Calculated properties

crystal, symmetry, theory, result
orthorhombic Ir1 Nb5, "Cmmm, #65", SevenNet-l3i5 (machine-learned potential), lowest zone-center optical phonon frequency (negative if imaginary) 63.06 1/cm
orthorhombic As1 Pt1 Sr1, "Fdd2, #43", optB88-vdW, DOS within ~0.4 eV of EF 0.419 states/eV per atom